DFT results

Ba₂YFe₃O₈ (space group #123), bromine substituting for oxygen (site 1 of 3), 12.5% Br substitution / MS-B86bl (remark: not the ground state) / density of states within about 0.4 eV of the Fermi level: 0.159 states/eV per atom / spin polarisation near the Fermi level: -55.93 % / net spin moment of the cell: 13.72 μB / largest spin moment on one atom: 3.986 μB
Ta₃V₃FeIr (space group #146) / PET-OMat-S (machine-learned potential) / bulk modulus: 218 GPa
Rb₂CrCl₄ (space group #139) / r2SCAN-L / density of states within about 0.2 eV of the Fermi level: 0.131 states/eV per atom / spin polarisation near the Fermi level: 100 % / largest spin moment on one atom: 3.726 μB; vs experiment: ordered moment = 3.8 μB (K2NiF4 type, for Cr, 4.3 K, neutron scattering)
CdCl2-type MgCl₂, two-dimensional (2D) nanosheet, 1L nanosheet / HSE06+D3 / mean electron mass: 0.40 m_e
Na₃Ba₃As₂Bi (space group #189), (101̄0) facet, 21.2 Å thin film / HISS+SOC / calculated smallest direct gap: 0.693 eV
Co3In2O8 (space group C2/m) / HSE06 / largest spin moment on one atom: 0.293 μB
Rh₂In₂Sn (space group #127), silicon substituting for tin, site fraction 1/6 / r²SCAN / substitution energy: -0.1 eV
K₂Cu₂GeS₄ (space group #13), silicon substituting for germanium, site fraction 1/4 / r²SCAN / lattice constant a: 7.050 Å / lattice constant b: 5.337 Å / lattice constant c: 11.04 Å / mean distance from the doped site to its 4 nearest neighbours: 2.143 Å / change in volume per atom: -0.986 %